First-principles data

At the r²SCAN level, hexagonal Nb2SiC (P63/mmc, hexagonal) shows a shear modulus of 117 GPa and a Young's modulus of 298 GPa. According to r²SCAN, PrGeO (R-3m) has a shear modulus of 53 GPa and a Young's modulus of 133 GPa.